With r2SCAN meta-GGA, we obtain for Pb3Y (331) (space group No. 221) a work function φ of 3.68 eV.

With r2SCAN+rVV10, we obtain for Bi3Au2 (10-14) (space group No. 194) a work function φ of 4.39 eV.

Calculations on the (100) surface of Pd5Si3 (space group Amm2) with r2SCAN meta-GGA yield a work function φ of 4.65 eV.

Calculations on NbTi2Te6 (0001) (space group No. 162) with r2SCAN+D4 yield a work function φ of 4.86 eV.

Calculations on RhSi2 (111) (space group No. 225) with r2SCAN meta-GGA yield a work function φ of 5.13 eV.

With r2SCAN meta-GGA, we obtain for Hf4CN3 (201) (space group No. 65) a work function φ of 2.33 eV.

Calculations on In4GeTe5 (130) (space group No. 87) with r2SCAN+rVV10 yield a work function φ of 4.43 eV.

With r2SCAN meta-GGA, we obtain for Ni3Si2 (011) (space group No. 59) (no spin) a work function φ of 4.85 eV.

Calculations on Zr2CS MAX phase (0001) (space group No. 194) with r2SCAN meta-GGA yield a work function φ of 5.11 eV.

With r2SCAN meta-GGA, we obtain for Ga8Cu2Ca (101) (space group No. 139) a work function φ of 3.89 eV.

With r2SCAN meta-GGA, we obtain for B2 NiMn (211) (space group No. 221) a work function φ of 4.23 eV.

Calculations on Pt2CaSi2 (103) (space group No. 139) with r2SCAN meta-GGA yield a work function φ of 3.98 eV.